Computed values

fcc Pt(100)/orthorhombic Sc2S3(111)
functional: r2SCAN+rVV10 with HSE06 band edges
remark: this method failed a lab check: a barrier's change between two metals on one substrate
barrier height ΦBn: 0.489 eV
barrier height ΦBp: 1.44 eV